First-principles data

Formula; Functional; Remark; Activation barrier from the adsorbed reactant [eV]
*AlHF → *AlF + *H on Ni2Al3(10-11) (Al-terminated); RPBE//rev-vdW-DF2; -; 0.41
CHNH* dissociation to CNH* + H* at the (111) surface of platinum; rev-vdW-DF2; this method missed its lab check; 1.00